First-principles data

When an added B atom (bonded to 3 N at 1.46 to 1.50 Å; 6.6 Å into the amorphous Si3N4 from the interface) at a Si dangling bond (backed by three N) with B in place of the Si (charge 0; 6.6 Å into the amorphous Si3N4 from the interface) in a stack of SiO<sub>2</sub>-on-Si<sub>3</sub>N<sub>4</sub> structure is calculated with PBEsol ΔSCF on HSE06 geometries (remark: atoms' shifts narrowly missed their lab check; one small model of the interface), the B 1s core level to amorphous Si<sub>3</sub>N<sub>4</sub> VBM energy separation (calibrated to one measured peak) is 190.72 eV. When a B atom (bonded to 3 F, and to As of the surface) of intact adsorbed BF3 on bare GaAs(110) (coverage 0.74 per nm²) is calculated with PBEsol ΔSCF on r2SCAN+rVV10 geometries (remark: its lab check passed, but had no case like this), the B 1s BE (vs. E<sub>vac</sub> of the adsorbate-free surface, one-point calibration to experiment) is 198.07 eV. We ran HSE06 ΔSCF on r2SCAN+rVV10 geometries on a B atom (in BCl2; bonded to 2 Cl, and to C of the surface) of reacted BCl3 (split into BCl2 (on C and Si) and Cl (on Si)) on unterminated 4H-SiC(11-20) surface (surface concentration Γ = 0.93 nm⁻²) (remark: its lab check passed, but had no case like this; other products may be lower; less sure, as electrons probably drifted into a level that the hole pulls down) and found that its B 1s BE (vs. E<sub>vac</sub> of the adsorbate-free surface, one-point calibration to experiment) is 197.23 eV.